Relaxed structures from a DFT study of these cases:
- O on N's site with added H near the interface of Al2O3 on GaN(0001)
- O on N's site near the interface of Al2O3 on GaN(0001)

They can include metastable forms and reference structures, such as a clean host or a free molecule. Learned potentials proposed many of the starting structures, and made any amorphous part.

A periodic cell (Al52Ga75H4N74O80, charge -1), relaxed in r2SCAN:
285
Lattice="11.4785 0 0 -0.4415 11.47 0 -0.3313 -0.3754 23.6772" pbc="T T T"
N 7.864 5.503 0.018
N 0.796 10.094 0.017
N 8.742 2.463 0.091
N 2.528 4.011 0.068
N 10.956 4.793 0.111
N 6.966 8.56 0.136
N 6.543 0.179 0.213
N 0.339 1.693 0.168
N 4.753 6.27 0.15
N 1.688 7.068 0.235
N 3.91 9.372 0.176
N 10.048 7.84 0.275
N 9.158 10.894 0.27
Ga 5.163 1.49 0.661
Ga 2.16 2.196 0.688
Ga 7.358 3.744 0.662
Ga 4.317 4.474 0.737
Ga 2.547 10.633 0.733
Ga 8.302 0.739 0.839
Ga 10.477 3.012 0.753
Ga 1.227 5.25 0.791
Ga 9.577 6.012 0.791
Ga 6.559 6.756 0.761
Ga 3.486 7.579 0.805
Ga 0.345 8.365 0.819
Ga 5.674 9.835 0.818
Ga 10.97 11.344 0.786
Ga 8.687 9.089 0.876
N 5.189 1.449 2.647
N 2.114 2.204 2.654
N 10.503 2.976 2.703
N 7.398 3.736 2.657
N 4.314 4.496 2.695
N 1.231 5.27 2.733
N 9.612 6.023 2.737
N 6.534 6.794 2.718
N 3.443 7.57 2.739
N 2.543 10.628 2.694
N 10.956 11.38 2.725
N 8.29 0.698 2.763
N 0.355 8.339 2.752
N 8.725 9.098 2.795
N 5.652 9.862 2.75
Ga 3.437 0.942 3.332
Ga 0.356 1.702 3.347
Ga 5.644 3.22 3.324
Ga 2.557 3.976 3.337
Ga 4.767 6.278 3.347
Ga 6.51 0.192 3.36
Ga 8.727 2.491 3.36
Ga 10.938 4.753 3.366
Ga 7.841 5.504 3.352
Ga 1.678 7.057 3.373
Ga 10.06 7.81 3.381
Ga 6.959 8.575 3.398
Ga 3.873 9.365 3.362
Ga 0.798 10.12 3.393
Ga 9.181 10.891 3.39
N 6.52 0.185 5.309
N 3.428 0.938 5.293
N 0.35 1.696 5.306
N 8.742 2.473 5.317
N 5.647 3.227 5.286
N 2.549 3.981 5.307
N 10.942 4.751 5.331
N 7.851 5.519 5.305
N 4.762 6.292 5.302
N 1.668 7.05 5.332
N 10.064 7.811 5.331
N 6.969 8.591 5.34
N 3.87 9.359 5.314
N 0.786 10.109 5.337
N 9.186 10.884 5.337
Ga 5.189 1.45 5.945
Ga 7.41 3.74 5.949
Ga 4.324 4.503 5.918
Ga 1.231 5.262 5.896
Ga 6.533 6.799 5.946
Ga 3.44 7.571 5.943
Ga 11.391 -0.08 5.987
Ga 8.29 0.684 5.958
Ga 2.105 2.198 5.963
Ga 10.509 2.961 5.97
Ga 9.611 6.03 5.959
Ga 0.342 8.327 5.979
Ga 8.746 9.096 5.971
Ga 5.637 9.874 5.955
Ga 2.547 10.631 5.968
N -0.077 -0.088 7.946
N 8.291 0.67 7.913
N 5.174 1.456 7.895
N 2.093 2.205 7.928
N 10.52 2.955 7.935
N 7.417 3.744 7.902
N 4.311 4.518 7.867
O 1.222 5.266 7.935
N 9.612 6.027 7.914
N 6.538 6.82 7.893
N 3.426 7.573 7.896
N 0.343 8.311 7.937
N 8.766 9.093 7.923
N 5.633 9.887 7.905
N 2.532 10.629 7.92
Ga 8.732 2.447 8.543
Ga 5.642 3.235 8.508
Ga 4.77 6.305 8.495
Ga 6.979 8.622 8.516
Ga 3.869 9.371 8.54
Ga 6.511 0.207 8.557
Ga 3.426 0.927 8.584
Ga 0.348 1.672 8.636
Ga 2.614 3.939 8.564
Ga 10.844 4.73 8.609
Ga 7.836 5.535 8.561
Ga 1.691 7.117 8.601
Ga 10.062 7.793 8.595
Ga 0.786 10.095 8.614
Ga 9.193 10.883 8.579
N 5.633 3.258 10.439
N 4.782 6.327 10.418
N 6.485 0.255 10.508
N 3.401 0.927 10.543
N 8.74 2.453 10.484
N 2.605 3.976 10.509
N 7.815 5.539 10.527
N 6.988 8.672 10.451
N 3.854 9.378 10.484
N 9.216 10.89 10.528
N 0.346 1.633 10.636
N 10.873 4.743 10.565
N 1.696 7.029 10.566
N 10.067 7.756 10.55
N 0.801 10.02 10.582
Ga 1.222 5.214 11.003
Ga 7.397 3.723 11.055
Ga 4.384 4.566 11.081
Ga 6.513 6.878 11.071
Ga 3.492 7.592 11.097
Ga 8.772 9.116 11.094
Ga 5.632 9.929 11.062
Ga 8.278 0.67 11.18
Ga 5.144 1.527 11.178
Ga 2.12 2.208 11.209
Ga 10.474 2.921 11.154
Ga 2.537 10.614 11.21
Ga 9.531 6.026 11.293
Ga 0.334 8.243 11.265
Ga -0.512 11.271 11.302
H 8.301 0.615 12.715
O 1.105 5.031 12.838
O 6.575 7.398 12.839
O 7.316 3.373 12.884
O 4.783 4.792 12.927
O 3.877 7.517 12.902
O 9.069 8.973 12.93
O 5.336 10.005 12.882
O 4.783 1.949 12.959
O 1.837 2.457 13.051
O 10.396 3.001 13.098
O -0.251 10.707 13.102
O 2.557 10.848 13.1
O 9.013 6.142 13.155
O 0.219 7.861 13.182
Al 5.607 3.321 13.749
Al 8.132 7.685 13.664
Al 0.513 3.59 13.792
Al 5.291 8.392 13.809
Al 8.729 2.912 13.89
Al 4.026 6.073 13.926
Al 0.837 6.382 13.937
Al 4.169 10.904 13.938
Al 10.567 9.206 14.074
Al 1.131 11.15 14.302
Al 2.853 2.411 14.523
O 8.649 1.341 14.758
O -0.293 5.244 14.83
O 2.423 6.203 14.768
Al 9.334 5.748 14.922
O 6.962 8.629 14.862
O 5.532 0.477 15.016
O 4.119 3.613 15.002
O 4.247 9.43 14.976
O 5.078 6.866 15.072
O 9.648 7.637 15.114
O 0.415 0.799 15.163
O 3.041 0.762 15.232
O 6.645 2.986 15.237
O 8.972 4.026 15.192
O 0.717 9.646 15.242
O 9.441 10.253 15.224
Al 10.143 0.51 15.361
O 1.363 3.158 15.365
Al 7.019 1.183 15.594
O 7.523 5.949 15.67
Al 7.959 9.648 15.949
Al 6.498 7.327 16.131
Al 7.458 4.228 16.298
Al 4.493 0.85 16.502
Al 2.415 6.496 16.515
Al 0.627 1.975 16.627
Al -0.164 5.063 16.63
O 7.248 11.101 16.561
Al 4.347 3.972 16.73
Al 4.065 9.165 16.663
O 10.327 1.433 16.842
O 2.58 8.223 16.85
O 0.747 6.482 16.927
Al 0.98 9.126 16.894
O 9.728 5.835 16.962
Al 9.622 7.621 17.023
O 7.97 8.283 17.091
O 6.142 1.448 17.212
O 3.813 2.379 17.287
O 5.923 4.53 17.379
O 3.236 5.225 17.417
O 5.326 8.067 17.351
O 10.774 8.91 17.439
O -0.03 3.549 17.503
O 3.974 10.761 17.458
O 8.506 3.825 17.776
Al 9.572 2.469 18.02
Al 7.147 0.38 18.08
O 1.501 1.395 18.109
O 1.561 9.871 18.475
Al 9.061 5.369 18.693
O 8.495 1.203 18.754
Al 3.309 2.334 18.979
O 9.699 7.236 19.003
Al 5.071 7.687 19.065
Al 10.266 9.307 19.122
Al 1.529 -0.009 19.205
Al 5.894 4.65 19.208
O 5.905 10.805 19.249
O 2.131 3.686 19.333
O 8.675 10.133 19.335
O -0.632 11.024 19.31
Al 0.31 3.476 19.381
O 10.712 4.97 19.436
Al 2.929 5.328 19.369
O 4.648 6.022 19.421
O 3.747 8.823 19.416
Al 4.09 10.664 19.355
O 10.567 2.202 19.503
O 1.682 6.652 19.461
O 3.396 0.614 19.592
Al 1.947 8.456 19.646
Al 9.86 0.508 19.67
O 4.807 3.282 19.668
O 7.539 5.223 19.699
Al -0.188 6.674 19.807
O 6.503 8.1 19.927
Al 7.112 9.694 19.856
O 0.121 8.509 20.071
O 1.581 -0.271 21.127
O 6.735 2.095 21.319
O 0.538 3.634 21.3
O 3.047 5.139 21.291
O 3.98 10.631 21.313
O 9.319 0.634 21.4
O 3.398 2.294 21.532
O 5.809 4.781 21.51
O 10.787 6.325 21.546
O 2.044 8.662 21.462
Al 5.242 2.946 21.553
O 8.966 3.864 21.564
Al 7.607 5.14 21.646
O 7.241 9.766 21.624
Al 3.165 0.465 21.671
O 8.025 6.93 21.712
O 4.831 7.651 21.727
O 10.022 9.271 21.715
Al 0.478 9.6 21.756
Al 8.348 2.14 21.884
Al 2.234 3.65 21.863
Al 10.609 4.527 21.911
Al 6.634 8.076 21.882
Al 4.48 5.904 21.969
Al 3.668 9.014 22.005
Al 9.632 7.534 22.129
Al 8.763 10.485 22.134
H -0.014 1.294 22.824
H 6.248 -0.227 22.87
H 1.353 6.718 22.892
N 3.097 0.516 23.634
N 5.262 2.871 23.624
